With DFT-PBE, we obtain for TiSnS4 (Imma, orthorhombic) (uniaxial strain ∥ [100]: +2%) a volume of 22.7 Å³ per atom.